non-crystalline In–Ga–Zn oxide with [In]:[Ga]:[Zn] = 2:1:2, O atom (bonded to 2 In, 1 Ga and 1 Zn; 3.82 Å from the defect) at interstitial H (charge -1; as a hydroxyl; nearest metals Zn at 2.6 Å, In at 2.7 Å, In at 2.7 Å, Zn at 2.9 Å and In at 2.9 Å) by HSE06 on r²SCAN geometries (remark: such values missed their lab check; a learned potential made the glass; it may ionize in a larger cell; metals trap two of the electrons, and in HSE06 such forms are almost never as stable as charge +1) -> quadrupole coupling C_Q of ¹⁷O -1.85 MHz